bixbyite In2O3 in Ia-3, Zn on In's site next to Zn on In's site, charge -1, spin 1/2, on the In site with 6 O at a mean 2.18 Å and the In site with 6 O at a mean 2.19 Å, about C1 symmetry, nucleus: In with 6 O at 2.13 to 2.25 Å, 2.25 Å from the atom with the most spin / DD-PBE0 on HSE06 geometries (remark: this charge is never the stable one; the isotropic part lacks core polarization) / isotropic hyperfine coupling constant a<sub>iso</sub> for ¹¹⁵In -90.2 MHz / anisotropic ¹¹⁵In hyperfine interaction constant b (A∥ = a + 2b) -0.82 MHz